Ge1 Nb1 Si7 W3 [P4mm] / DFT (PBEsol) / formation energy per atom: -0.44 eV/atom
S8 Sn1 Ta2 V1 [Pmm2] / rVV10 / formation energy per atom: -0.80 eV/atom
Cd1 Ga3 In2 Sr2 Zn2 [C2] / DFT (PBEsol) / formation energy per atom: -0.34 eV/atom
Au1 Sb1 Sr2 [Amm2] / GAM (remark: doubtful: it relaxed to a cell whose proportions differ from the given one's by over 8%) / formation energy per atom: -0.55 eV/atom
Hf1 Ru2 Sb1 [P4/mmm] / WC (remark: doubtful: it includes the strain energy of another functional's geometry) / formation energy per atom: -0.44 eV/atom
Ba3 Lu2 O6 [I4/mmm] / HSE06 hybrid DFT (remark: doubtful: it includes the strain energy of another functional's geometry) / formation energy per atom: -3.07 eV/atom
Bi1 Y1 Zr1 [P4/nmm] / optB88-vdW / formation energy per atom: -0.56 eV/atom
Cs1 Cu4 P3 [R-3m] / optB86b-vdW / formation energy per atom: -0.11 eV/atom
SnGe3S2Se6 [Pm] / rVV10 / formation energy per atom: -0.16 eV/atom
Ga2AsSb [Pmm2] / DFT (PBEsol) / formation energy per atom: -0.19 eV/atom
Ba3Sr [P-6m2] / vdW-DF3-opt1 / formation energy per atom: 0.01 eV/atom
Al1 C1 Ta1 Ti1 [P-6m2] / MACE-MPA-0 (machine-learned potential) / formation energy per atom: -0.66 eV/atom
SrGe2S3 [P-3m1] / DFT (PBEsol) / formation energy per atom: -0.85 eV/atom
Br4 Cl2 K1 V1 [I-4m2] / r2SCAN meta-GGA / formation energy per atom: -1.28 eV/atom
Lu2ZnSb [Amm2] / HSE06 hybrid DFT (remark: doubtful: it includes the strain energy of another functional's geometry) / formation energy per atom: -0.73 eV/atom
InGa3P3Sb [P3m1] / DFT-LDA / formation energy per atom: -0.23 eV/atom
Al4PAs2Sb [I-42m] / WC / formation energy per atom: -0.41 eV/atom
Ba1 O2 S2 Sr1 Zn2 [P3m1] / r2SCAN+D3(BJ) / formation energy per atom: -2.07 eV/atom
Cd3 Hg2 Mg1 S3 Te3 [P31m] / r2SCAN meta-GGA / formation energy per atom: -0.60 eV/atom
Cu2In2S3Te [C2] / r2SCAN+SOC / formation energy per atom: -0.56 eV/atom
Ca1 Lu1 Se1 Te1 [R3m] / r2SCAN meta-GGA / formation energy per atom: -1.80 eV/atom
NbPd2 [I4/mmm] / optB88-vdW (remark: doubtful: it includes the strain energy of another functional's geometry) / formation energy per atom: -0.39 eV/atom
Ta8Si3Ge [P422] / DFT (PBEsol) / formation energy per atom: -0.53 eV/atom
In4AlPSb4 [R3m] / mBEEF / formation energy per atom: -0.20 eV/atom